## AlCNW(11-20) surface (P3m1), 7.8 Å film
DFT-PBE results
γ_surf: 1.67 J m⁻²

## potassium chloride (KCl), (001) slab, 18.7 Å film
r2SCAN+D3(BJ) results
remark: doubtful: it includes the strain energy of another functional's geometry
γ_surf: 0.22 J m⁻²
lab value: surface energy = 0.11 J/m² ((001) face, extrapolated to 0 K, cleavage or contact angle)

## ordered LuAlGe0.5Si0.5(100) surface (Imm2), 4.0 Å film
DFT-PBEsol results
γ_surf: 1.22 J m⁻²

## Ru2FeSn (Fm-3m), (110) surface, 4.3 Å film
MACE-MPA-0 (machine-learned potential) results
γ_surf: 1.52 J m⁻²

## HgS (P63mc), (10-10) surface, 10.8 Å film
DFT-PBEsol results
γ_surf: 0.34 J m⁻²

## CSi(11-20) surface (R-3m), 13.9 Å film
non-SCC DFTB (tight binding) results
γ_surf: 2.34 J m⁻²
lab value: CSi (hexagonal, P63mc): mean surface energy = 3 J/m²

## cuprite (Cu2O), (111) slab, 9.8 Å film
PBE+D3 results
remark: doubtful: it includes the strain energy of another functional's geometry
γ_surf: 1.06 J m⁻²

## intermetallic IrPd3(010) surface (P2_1/m), 5.8 Å film
PW91 results
remark: doubtful: it includes the strain energy of another functional's geometry
γ_surf: 1.79 J m⁻²